Computed values

Compound  Space group  Theory  Calculated part of the energy gap E_g taken up by surface states [eV]  Calculated intrusion of filled surface bands into the bulk gap [eV]  Calculated extension of empty surface states into the gap from the conduction band edge [eV]
BaSrMg4Sb4  P-3m1  a search for surface states (r²SCAN)  0.00  0.00  0.00
RbSnTeCl  Pmn21  a search for surface states (r²SCAN)  0.01  0.01  0.00